We ran PET-MAD-S 1.6 (machine-learned potential) on Au2Cu3 (No. 166) and found that its bulk modulus is 118 GPa.
We ran hybrid DFT (HSE06) on Zn3Al5 (No. 166) and found that its bulk modulus is 80 GPa.
When MgCu9Sn2 (No. 166) is calculated with DFT (PBEsol), the bulk modulus is 120 GPa.
When Mn3Rh2Pt (No. 164) is calculated with DFT (r2SCAN), the bulk modulus is 183 GPa.
When Cu2I4BrCl (No. 6) is calculated with SevenNet-l3i5 (machine-learned potential), the bulk modulus is 14 GPa.
When ordered In0.25Al0.75P (No. 25) is calculated with PET-OMat-S (machine-learned potential), the bulk modulus is 76 GPa.
We ran MACE-MPA-0 (machine-learned potential) on YRu2Zn2C (No. 123) and found that its bulk modulus is 163 GPa.
We ran vdW-DF-cx on KLiNb2O6 (No. 146) (remark: doubtful: the cell is unstable against strain in DFT) and found that its bulk modulus is 95 GPa.
We ran DFT (PBEsol) on CsHg2InSe4 (No. 23) and found that its bulk modulus is 15 GPa.
When Fe7Co (No. 225) is calculated with MEAM (force field), the bulk modulus is 187 GPa.
When Mg2Zn2Al (P4/mbm) is calculated with DFT (PBEsol), the bulk modulus is 61 GPa.
We ran DFT (PBEsol) on Ga5N2PAs2 (No. 160) and found that its bulk modulus is 93 GPa.